Computed values

| Crystal | Case | Theory | Remark | Result |
|---|---|---|---|---|
| yttrium and tungsten co-doped Hf0.5Zr0.5O2, monoclinic P21/c polymorph, 12.5% and 6.25% of cation sites respectively | 0 GPa, Hf13Zr13Y4W2O64 quasirandom supercell, single configuration | r²SCAN+rVV10 | - | average AIM (Bader) charge of Y 2.24 e; average AIM (Bader) charge of Hf 2.72 e; average AIM (Bader) charge of Zr 2.68 e; average AIM (Bader) charge of W 3.13 e; average AIM (Bader) charge of O -1.33 e |
| tetragonal P42/nmc Hf0.5Zr0.5O2 with Y substituting 6.25% of the cation sites and charge-compensating vacancies on 1.56% of the O sites | in-plane cell vectors of the polar phase's (111) plane scaled by +1% biaxial strain, own orientation of lowest energy, one special quasi-random Hf15Zr15Y2O63 cell | r²SCAN+rVV10 | the tetragonal cell is distorted, and is tetragonal only on average | average AIM (Bader) charge of Y 2.26 e; average AIM (Bader) charge of Hf 2.73 e; average AIM (Bader) charge of Zr 2.69 e; average AIM (Bader) charge of O -1.36 e |
| yttrium and vanadium co-doped ZrO2, monoclinic P21/c polymorph, 3.12% and 3.12% of cation sites respectively | 0 GPa, Zr30YVO64 quasirandom supercell, single configuration | r²SCAN+rVV10 | - | average AIM (Bader) charge of Y 2.24 e; average AIM (Bader) charge of Zr 2.68 e; average AIM (Bader) charge of V 2.36 e; average AIM (Bader) charge of O -1.33 e |
| Pca2₁ HfO2 with Y on 6.25% and Ta on 6.25% of the cation sites | (001) film, in-plane biaxial strain +2%, a single quasi-random Hf28Y2Ta2O64 configuration | r²SCAN+rVV10 | - | average AIM (Bader) charge of Y 2.26 e; average AIM (Bader) charge of Hf 2.73 e; average AIM (Bader) charge of Ta 3.03 e; average AIM (Bader) charge of O -1.36 e |
| yttrium and phosphorus co-doped Hf0.5Zr0.5O2, monoclinic P21/c polymorph, 9.38% and 9.38% of cation sites respectively | 0 GPa, Hf13Zr13Y3P3O64 quasirandom supercell, single configuration | r²SCAN+rVV10 | a more distorted form of the stress-free monoclinic phase is lower | average AIM (Bader) charge of Y 2.24 e; average AIM (Bader) charge of Hf 2.71 e; average AIM (Bader) charge of Zr 2.68 e; average AIM (Bader) charge of P 3.78 e; average AIM (Bader) charge of O -1.38 e |
| polar Pca2₁ ZrO2 containing Y on 6.25% of cation sites together with compensating O-site vacancies on 1.56% of O sites | (111) film, in-plane biaxial strain -1%, a single quasi-random Zr30Y2O63 configuration | r²SCAN+rVV10 | - | average AIM (Bader) charge of Y 2.24 e; average AIM (Bader) charge of Zr 2.68 e; average AIM (Bader) charge of O -1.35 e |
| polar Pca2₁ Hf0.5Zr0.5O2 containing Y on 12.5% of cation sites together with compensating O-site vacancies on 3.12% of O sites | 0 GPa, Hf14Zr14Y4O62 quasirandom supercell, single configuration | r²SCAN+rVV10 | - | average AIM (Bader) charge of Y 2.25 e; average AIM (Bader) charge of Hf 2.72 e; average AIM (Bader) charge of Zr 2.68 e; average AIM (Bader) charge of O -1.36 e |
| Pca2₁ HfO2 with Y on 3.12% and Nb on 3.12% of the cation sites | 0 GPa, Hf30YNbO64 quasirandom supercell, single configuration | r²SCAN+rVV10 | - | average AIM (Bader) charge of Y 2.25 e; average AIM (Bader) charge of Hf 2.73 e; average AIM (Bader) charge of Nb 2.88 e; average AIM (Bader) charge of O -1.36 e |
| monoclinic (P21/c) HfO2 with Y on 6.25% of the cation sites, compensating vacancies on 1.56% of the O sites and uncompensated vacancies on 1.56% of the O sites | stress-free, one quasi-random Hf30Y2O62 cell | r²SCAN+rVV10 | - | average AIM (Bader) charge of Y 2.22 e; average AIM (Bader) charge of Hf 2.68 e; average AIM (Bader) charge of O -1.37 e |
| monoclinic (P21/c) ZrO2 with Y on 12.5% of the cation sites and compensating vacancies on 3.12% of the O sites, with the dopants clustered on neighbouring sites | Zr28Y4O62 periodic cell, no epitaxial constraint, relaxed lattice | r²SCAN+rVV10 | - | average AIM (Bader) charge of Y 2.23 e; average AIM (Bader) charge of Zr 2.67 e; average AIM (Bader) charge of O -1.35 e |
| m-ZrO2 (space group P21/c) with substitutional Y at 6.25% of cation sites and F at 3.12% of anion sites | 0 GPa, Zr30Y2O62F2 quasirandom supercell, single configuration | r²SCAN+rVV10 | - | average AIM (Bader) charge of Y 2.25 e; average AIM (Bader) charge of Zr 2.68 e; average AIM (Bader) charge of O -1.34 e; average AIM (Bader) charge of F -0.81 e |
| Y-Ta co-doped Pbcn HfO2 (3.12 cat.% Y, 3.12 cat.% Ta) | 0 GPa, Hf30YTaO64 quasirandom supercell, single configuration | r²SCAN+rVV10 | - | average AIM (Bader) charge of Y 2.27 e; average AIM (Bader) charge of Hf 2.74 e; average AIM (Bader) charge of Ta 3.05 e; average AIM (Bader) charge of O -1.37 e |
| antipolar Pbca polymorph of ZrO2 co-substituted with yttrium (6.25% of metal sites) and silicon (3.12% of metal sites) and compensated by oxygen vacancies (1.56% of oxygen sites) | 0 GPa, Zr29Y2SiO63 quasirandom supercell, single configuration | r²SCAN+rVV10 | - | average AIM (Bader) charge of Y 2.25 e; average AIM (Bader) charge of Zr 2.69 e; average AIM (Bader) charge of Si 3.30 e; average AIM (Bader) charge of O -1.36 e |
| tetragonal P42/nmc Hf0.5Zr0.5O2 with Y and Ta substituting 6.25% and 6.25% of the cations, respectively | 0 GPa, Hf14Zr14Y2Ta2O64 quasirandom supercell, single configuration | r²SCAN+rVV10 | - | average AIM (Bader) charge of Y 2.26 e; average AIM (Bader) charge of Hf 2.74 e; average AIM (Bader) charge of Zr 2.70 e; average AIM (Bader) charge of Ta 3.01 e; average AIM (Bader) charge of O -1.35 e |
| antipolar Pbca polymorph of HfO2 co-substituted with yttrium (6.25% of metal sites) and cerium (3.12% of metal sites) and compensated by oxygen vacancies (1.56% of oxygen sites) | 0 GPa, Hf29Y2CeO63 quasirandom supercell, single configuration | r²SCAN+rVV10 | - | average AIM (Bader) charge of Y 2.25 e; average AIM (Bader) charge of Hf 2.73 e; average AIM (Bader) charge of Ce 2.37 e; average AIM (Bader) charge of O -1.36 e |
| polar orthorhombic (Pca2_1) Hf0.5Zr0.5O2, Y on 6.25% of cation sites, Ce on 3.12% of cation sites, compensating O vacancies on 1.56% of O sites | 0 GPa, Zr15Hf14Y2CeO63 quasirandom supercell, single configuration | r²SCAN+rVV10 | - | average AIM (Bader) charge of Y 2.25 e; average AIM (Bader) charge of Hf 2.73 e; average AIM (Bader) charge of Zr 2.69 e; average AIM (Bader) charge of Ce 2.37 e; average AIM (Bader) charge of O -1.35 e |
| polar orthorhombic (Pca21) HfO2 with Y on 6.25% of the cation sites and compensating vacancies on 1.56% of the O sites | (111) film at 0% biaxial strain, one quasi-random Hf30Y2O63 cell | r²SCAN+rVV10 | - | average AIM (Bader) charge of Y 2.24 e; average AIM (Bader) charge of Hf 2.73 e; average AIM (Bader) charge of O -1.37 e |
| yttrium–cerium co-doped tetragonal Hf0.5Zr0.5O2 (P42/nmc), on 12.5% and 6.25% of cation sites respectively, with 3.12% of O sites vacant as compensation | 0 GPa, Hf13Zr13Y4Ce2O62 quasirandom supercell, single configuration | r²SCAN+rVV10 | the tetragonal cell is distorted, and is tetragonal only on average; nearer to cubic than to tetragonal | average AIM (Bader) charge of Y 2.26 e; average AIM (Bader) charge of Hf 2.72 e; average AIM (Bader) charge of Zr 2.69 e; average AIM (Bader) charge of Ce 2.39 e; average AIM (Bader) charge of O -1.36 e |
| tetragonal P42/nmc Hf0.5Zr0.5O2 with Y substituting 12.5% of the cation sites and charge-compensating vacancies on 3.12% of the O sites | in-plane cell vectors of the polar phase's (001) plane scaled by 0% biaxial strain, own orientation of lowest energy, one special quasi-random Hf14Zr14Y4O62 cell | r²SCAN+rVV10 | the tetragonal cell is distorted, and is tetragonal only on average | average AIM (Bader) charge of Y 2.26 e; average AIM (Bader) charge of Hf 2.73 e; average AIM (Bader) charge of Zr 2.69 e; average AIM (Bader) charge of O -1.37 e |
| polar orthorhombic (Pca2_1) ZrO2, Y on 12.5% of cation sites, Ge on 6.25% of cation sites, compensating O vacancies on 3.12% of O sites | 0 GPa, Zr26Y4Ge2O62 quasirandom supercell, single configuration | r²SCAN+rVV10 | the polar phase is strongly distorted | average AIM (Bader) charge of Y 2.26 e; average AIM (Bader) charge of Zr 2.68 e; average AIM (Bader) charge of Ge 2.47 e; average AIM (Bader) charge of O -1.35 e |
| Pca2₁ ZrO2 with Y on 6.25% and Ta on 6.25% of the cation sites | in-plane cell vectors of the polar phase's (001) plane scaled by 0% biaxial strain, own orientation of lowest energy, one special quasi-random Zr28Y2Ta2O64 cell | r²SCAN+rVV10 | - | average AIM (Bader) charge of Y 2.25 e; average AIM (Bader) charge of Zr 2.69 e; average AIM (Bader) charge of Ta 3.04 e; average AIM (Bader) charge of O -1.34 e |
| monoclinic (P21/c) Hf0.5Zr0.5O2 with Y on 3.12% and Gd on 3.12% of cation sites and compensating vacancies on 1.56% of O sites | 0 GPa, Hf15Zr15YGdO63 quasirandom supercell, single configuration | r²SCAN+rVV10 | - | average AIM (Bader) charge of Y 2.25 e; average AIM (Bader) charge of Hf 2.72 e; average AIM (Bader) charge of Zr 2.68 e; average AIM (Bader) charge of Gd 2.20 e; average AIM (Bader) charge of O -1.36 e |
| monoclinic P21/c ZrO2 with 12.5% cation-site Y doping and 3.12% of O sites vacant for charge compensation | 0 GPa, Zr28Y4O62 quasirandom supercell, single configuration | r²SCAN+rVV10 | - | average AIM (Bader) charge of Y 2.24 e; average AIM (Bader) charge of Zr 2.67 e; average AIM (Bader) charge of O -1.35 e |
| antipolar Pbca polymorph of ZrO2 co-substituted with yttrium (6.25% of metal sites) and cerium (3.12% of metal sites) and compensated by oxygen vacancies (1.56% of oxygen sites) | 0 GPa, Zr29Y2CeO63 quasirandom supercell, single configuration | r²SCAN+rVV10 | - | average AIM (Bader) charge of Y 2.25 e; average AIM (Bader) charge of Zr 2.68 e; average AIM (Bader) charge of Ce 2.40 e; average AIM (Bader) charge of O -1.34 e |